| Compound | System | Method | Remark | Quadrupole coupling C_Q of ¹⁷O [MHz] |
|---|---|---|---|---|
| amorphous InGaO_x (In/Ga = 1/5) | O atom (bonded to 3 Ga; 3.14 Å from the defect) at interstitial H (charge +1; as a hydroxyl; nearest metals Ga at 2.3 Å, Ga at 2.5 Å, Ga at 2.6 Å, Ga at 2.7 Å and Ga at 2.9 Å) | LAK on r2SCAN geometries | such values missed their lab check; a learned potential made the glass | 4.68 |
| amorphous In-Ga-Zn oxide (In:Ga:Zn = 10:1:1) | O atom (bonded to 4 In at 2.12 to 2.27 Å), defect-free, quenched sample 5 | LAK on r2SCAN geometries | such values missed their lab check; a learned potential made the glass; the sign means little, as η is near 1 | 2.96 |